Simulation summary

When Al₇Rh₂Zn₂ (C2/m, #12) is calculated with r2SCAN, the mean interband ε2 from 800 to 2500 nm is 46. We ran r2SCAN on Hf₂MnRu (P4/mmm, #123) and found that its mean interband ε2 from 800 to 2500 nm is 29. We ran r2SCAN on Sc2Pd5Zn (Pbam) and found that its mean interband ε2 from 800 to 2500 nm is 29. When Ge₄La₂Ni₃Zn (P-4m2, #115) is calculated with r2SCAN, the mean interband ε2 from 800 to 2500 nm is 25. When TiV2B2 (P4/mbm) is calculated with r2SCAN, the mean interband ε2 from 800 to 2500 nm is 27. We ran r2SCAN on YCoIrB2 (I-4m2) and found that its mean interband ε2 from 800 to 2500 nm is 20. We ran r2SCAN on Al₄Li₉ (C2/m, #12) and found that its mean interband ε2 from 800 to 2500 nm is 19. When Au₂In₃PtSc₂Y (Amm2, #38) is calculated with r2SCAN, the mean interband ε2 from 800 to 2500 nm is 24. We ran r2SCAN on MoW (Imma, #74) and found that its mean interband ε2 from 800 to 2500 nm is 22. We ran r2SCAN on Ba2Ni2Sn2N (C2/m) and found that its mean interband ε2 from 800 to 2500 nm is 25. When Cu₂GaSc₃ (P-3m1, #164) is calculated with r2SCAN, the mean interband ε2 from 800 to 2500 nm is 15. When MoPt₆Rh (C2/m, #12) is calculated with r2SCAN, the mean interband ε2 from 800 to 2500 nm is 112. When As₂Mg₂Pd₃ (C2/m, #12) is calculated with r2SCAN, the mean interband ε2 from 800 to 2500 nm is 30. We ran r2SCAN on Al₆CoLa (P4/mmm, #123) and found that its mean interband ε2 from 800 to 2500 nm is 32. When Ru₄SnTa₃ (Pmmm, #47) is calculated with r2SCAN, the mean interband ε2 from 800 to 2500 nm is 20. When PtY₂ (Pnma, #62) is calculated with r2SCAN, the mean interband ε2 from 800 to 2500 nm is 26.